* ZrNb3CN3 [P3m1], (11-20) facet, d_slab = 7.6 Å: r2SCAN+SOC (remark: doubtful: it includes the strain energy of another functional's geometry) specific surface energy 2.8 J/m²
* MnCo3B2 [Fmm2], (110) facet, d_slab = 3.6 Å: hybrid DFT (HSE06) (remark: doubtful: it includes the strain energy of another functional's geometry) specific surface energy 2.0 J/m²
* SrAgBi [F-43m], (110) facet, d_slab = 12.5 Å: TM (remark: doubtful: it includes the strain energy of another functional's geometry) specific surface energy 0.7 J/m²
* BaCuAlSi2 [I-4m2], (100) facet, d_slab = 4.3 Å: vdW-DF3-opt1 (remark: doubtful: it includes the strain energy of another functional's geometry) specific surface energy 1.0 J/m²
* IrCo3Ni2 [P3m1], (11-20) facet, d_slab = 6.4 Å: DFT-PBEsol specific surface energy 2.8 J/m²
* PtSbAs [P213], (001) surface, 15.6 Å film: DFT-PBEsol specific surface energy 1.1 J/m²
* AcBr2I [Cmcm], (001) surface, 9.5 Å film: DFT (r2SCAN) specific surface energy 0.2 J/m²
* TaPd8 [I4/mmm], (100) facet, d_slab = 8.2 Å: DFT-PBEsol specific surface energy 2.1 J/m²
* PdZrAs2 [P4/nmm], (100) facet, d_slab = 9.7 Å: rVV10 (remark: doubtful: it includes the strain energy of another functional's geometry) specific surface energy 1.3 J/m²
* HfTiN2 [R-3m], (11-20) facet, d_slab = 6.2 Å: optB88-vdW (remark: doubtful: it includes the strain energy of another functional's geometry) specific surface energy 3.1 J/m²
* TiSi2C3 [Imm2], (010) facet, d_slab = 9.6 Å: DFT-PBEsol specific surface energy 2.4 J/m²
* CaPt3P [I4mm], (100) facet, d_slab = 8.0 Å: hybrid DFT (HSE06) (remark: doubtful: it includes the strain energy of another functional's geometry) specific surface energy 1.2 J/m²
* Sc5Co4Cu [P4/mmm], (101) facet, d_slab = 12.0 Å: DFT-PBEsol specific surface energy 2.3 J/m²
* InRhO3 [Pnma], (001) facet, d_slab = 7.9 Å: hybrid DFT (HSE06) specific surface energy 1.6 J/m²
* ScZrCoSi2 [C2/m], (001) facet, d_slab = 8.2 Å: MACE-MPA-0 (machine-learned potential) specific surface energy 1.9 J/m²
* Sc6Al2O [Fm-3m], (111) facet, d_slab = 10.1 Å: DFT-PBEsol specific surface energy 1.5 J/m²
* Nb2W2Mo3 [C2/m], (100) facet, d_slab = 14.9 Å: DFT-PBEsol specific surface energy 3.4 J/m²
* PdCu2Al [F-43m], (110) facet, d_slab = 4.2 Å: vdW-DF-cx (remark: doubtful: it includes the strain energy of another functional's geometry) specific surface energy 1.9 J/m²
* Mg3RuRh2Sn3 [P-62m], (10-10) surface, 13.0 Å film: DFT (r2SCAN) specific surface energy 1.3 J/m²
* Ta2Mo [I4/mmm], (110) facet, d_slab = 6.8 Å: r2SCAN+SOC (remark: doubtful: it includes the strain energy of another functional's geometry) specific surface energy 2.8 J/m²
* Pt5Zn2Al [Pbam], (100) surface, 8.1 Å film: hybrid DFT (HSE06) (remark: doubtful: it includes the strain energy of another functional's geometry) specific surface energy 1.9 J/m²
* MoNiP [Pnma], (001) surface, 10.4 Å film: HSEsol (remark: doubtful: it includes the strain energy of another functional's geometry) specific surface energy 2.4 J/m²
* Hf3NbN4 [R-3m], (11-20) surface, 6.3 Å film: PET-OMat-S (machine-learned potential) specific surface energy 2.2 J/m²
* Ta3Ru4Al [P4/mmm], (110) facet, d_slab = 8.6 Å: DFT-PBEsol specific surface energy 2.5 J/m²